Simulation summary

| crystal | symmetry | system | method | remark | surface energy [J/m²] |
|---|---|---|---|---|---|
| Mn2InCr3Se8 | R-3m, no. 166 | (0001)-oriented surface | r2SCAN | - | 0.51 |
| Sr2CuTeO6 (strontium copper tellurate) | I4/m, no. 87 | (301)-oriented surface | r2SCAN | - | 1.21 |
| MoB3 | R-3m | (01-15) surface | r2SCAN | - | 3.26 |
| thortveitite (scandium disilicate) | C2/m, no. 12 | (110)-oriented surface | r2SCAN | - | 1.04 |
| Rb5Sb2As2 | C2/m, no. 12 | (20-1)-oriented surface | r2SCAN | - | 0.23 |
| Cs3ReO4 | I-42m, no. 121 | (101)-oriented surface | r2SCAN+rVV10 | - | 0.36 |
| Zr2FeNi6 | C2/m, no. 12 | (130)-oriented surface | r2SCAN | - | 2.35 |
| Hf3ZrO | Cm, no. 8 | (20-1)-oriented surface | r2SCAN | - | 2.08 |
| Li2AgGa2 | R-3m, no. 166 | (01-15)-oriented surface | r2SCAN | - | 0.71 |
| Fe4Ge3As | Pm, no. 6 | (10-1)-oriented surface | r2SCAN | - | 1.36 |
| CaZnSi | P63/mmc, no. 194 | (0001)-oriented surface | r2SCAN | - | 1.04 |
| MgZnSnO4 | P4122, no. 91 | (001)-oriented surface | r2SCAN | may be polar | 1.82 |
| Mg2Hg | Pnma | (210) surface | r2SCAN+rVV10 | - | 0.81 |
| Co7Al3 | P4/mmm | (105) surface | r2SCAN | - | 2.29 |
| Cu2SiTe3 | Cc, no. 9 | (101)-oriented surface | r2SCAN+rVV10 | may be polar | 0.52 |
| Pt5Ge | C2/m, no. 12 | (13-1)-oriented surface | r2SCAN | - | 1.23 |